At the SevenNet-l3i5 (machine-learned potential) level, NbTi₆Mo in #123 (remark: without LO-TO splitting) shows a highest phonon wavenumber at q = 0 (without LO–TO splitting) of 195 cm^-1. At the PET-OMAD-S+D3(BJ) (machine-learned potential) level, C16H6N4O4 in P21 (at 4.5 GPa) (remark: without LO-TO splitting) shows a highest phonon wavenumber at q = 0 (without LO–TO splitting) of 3233 cm^-1. According to HSE06, Zr4PdNi in I422 (remark: without LO-TO splitting) has a highest phonon wavenumber at q = 0 (without LO–TO splitting) of 221 cm^-1. At the HSEsol level, HfMn₂P₂ in #139 (remark: without LO-TO splitting) shows a highest phonon wavenumber at q = 0 (without LO–TO splitting) of 490 cm^-1. At the HISS level, MgTiBr6 in R-3 (remark: without LO-TO splitting) shows a highest phonon wavenumber at q = 0 (without LO–TO splitting) of 277 cm^-1. According to MACE-MPA-0+D3(BJ) (machine-learned potential), Cs₂SeCl₂Br₄ in #139 (remark: without LO-TO splitting) has a highest phonon wavenumber at q = 0 (without LO–TO splitting) of 239 cm^-1. At the PBEsol level, KBaP in #216 (remark: without LO-TO splitting) shows a highest phonon wavenumber at q = 0 (without LO–TO splitting) of 177 cm^-1. At the HSE06 level, Ni₃Cu₃Ga₂ in #47 (remark: without LO-TO splitting) shows a highest phonon wavenumber at q = 0 (without LO–TO splitting) of 263 cm^-1.